First-principles data

## BaTiF6 (space group P2/m)
revPBE results
calculated energy gap: 1.28 eV